Computed values

Compound, System, Functional, Result
gaseous PH2(vinyl)⁺, "doublet, cation of: vinylphosphine", ωB97X-D3(BJ), P-H distance (center to ligand) 1.401 Å; P-C distance (center to ligand) 1.730 Å; C-P-H angle 113 degrees; H-P-H angle 111 degrees
gaseous PH2(SiH3), name: (silyl)phosphine, ωB97X-D3(BJ), P-H distance (center to ligand) 1.416 Å; P-Si distance 2.245 Å; H-P-H angle 94 degrees; H-P-Si angle 94 degrees
gaseous PH(OMe), name: hydrido(methoxo)phosphorus, ωB97X-D3(BJ), P-H distance (center to ligand) 1.421 Å; P-O distance 1.640 Å; H-P-O angle 94 degrees
gaseous PH2(NHtBu)⁺, "doublet, cation of: (tert-butylamino)phosphine", ωB97X-D3(BJ), P-H distance (center to ligand) 1.409 Å; P-N distance 1.644 Å; H-P-H angle 106 degrees; smallest H-P-N angle 103 degrees; largest H-P-N angle 106 degrees
gaseous PH2Ph, name: phenylphosphine, ωB97X-D3(BJ), P-H distance (center to ligand) 1.420 Å; P-C distance (center to ligand) 1.835 Å; C-P-H angle 98 degrees; H-P-H angle 93 degrees
gaseous PH2(OH), name: hydroxyphosphine, ωB97X-D3(BJ), P-H distance (center to ligand) 1.419 Å; P-O distance 1.658 Å; H-P-H angle 93 degrees; H-P-O angle 99 degrees